Simulation summary

Crystal & Space group & Case & Method & Calculated band gap [eV] & experiment \\
\hline
OZn & - & - & HSE03 & 2.25 & band gap = 3.4 eV (0 K) \\
Si$_7$Sn$_5$ & P3m1 & - & PBEsol & 0.00 & - \\
wolframite-type O$_4$ScTa & - & - & r²SCANh & 5.53 & - \\
CaMoO$_6$Ti & P312 & uniaxial strain ε = +2% along [0001] & PBE & 2.73 & - \\
β-NaFeO2-type GeN$_2$Zn & - & ε$_{biax}$ = +1.5% in the (001) plane & HSE06@PBE & 3.04 & unstrained GeN2Zn (Pna21): band gap = 3.3 eV (approximate value) \\
Hf$_3$S$_2$Se$_8$V$_2$ & P3m1 & - & PBE+D3(BJ) & 0.00 & - \\
C$_2$TaV & P4/mmm & 5 GPa & PBEsol & 0.00 & - \\
CdP$_4$ & P2$_1$/c & - & revTPSS & 0.26 & band gap = 1.15 eV (monoclinic, polycrystal, thermal gap from electrical measurements, resistivity and Hall constant) \\
indium gallium aluminum antimonide (In2GaAlSb4) & #156 & - & PBE+D3(BJ) & 0.00 & - \\
Cl$_2$Mn & C2/m & - & HSE06 & 4.89 & - \\
α-Zr & P6$_3$/mmc & uniaxial strain ε = +1% along [11-20] & PBEsol & 0.00 & unstrained Zr (hexagonal, P63/mmc): band gap = 0 eV (a metal, no gap) \\
Ga$_2$In$_3$N$_6$Sc & Cm & - & AM05 & 0.91 & - \\
C$_6$NbTa$_3$Ti$_2$ & C2 & 20 GPa & PBEsol & 0.00 & - \\
Co$_3$GeS$_2$Sn & R-3m & - & PBEsol & 0.00 & - \\
N$_2$OSi$_2$ & Cmc2$_1$ & - & LDA & 4.78 & - \\
NbO$_6$Pb$_2$Zr & Fm-3m & shear strain of +2.25% between the [110] and [001] directions & PBEsol & 0.00 & - \\